When an atomically thin sheet of HfPt$_{3}$S$_{8}$ [C2/m] (2 monolayers) is calculated with r2SCAN+D3(BJ), the theoretical E$_{g}$ is 1.0 eV.